compound, case, theory, remark, ΔE_ads (negative means binding) [eV]
SiMe2(NMe2)2 adsorbed on bare anatase TiO2(101), "coverage 0.86 × 10¹⁴ cm⁻², molecular state", ωB97M-V//r²SCAN+rVV10, not checked against measurements, -1.67